{"formula": "Ba₂PbTiO₆", "sg": "Fm3̄m, no. 225", "xc": "DFT (r2SCAN)", "electron band mass [m_0]": 0.36}
{"formula": "EuMn₂Sb₂", "sg": "P3m1, no. 156", "case": "at p = 6 GPa", "xc": "DFT (PBE)", "largest atomic spin magnetic moment [Bohr magnetons]": 6.708}